Calculations on the point defect Se_Ge in diamond-cubic Ge (charge +1, 1 unpaired electron) with r²SCAN (remark: sensitive to a small gap between the defect's levels) yield a bond-stretching force constant k between Se and its nearest Ge neighbor of 2.6 eV/Å² and a Se–Ge stretching force constant for the 2nd to 4th nearest Ge atoms of 1.7 eV/Å².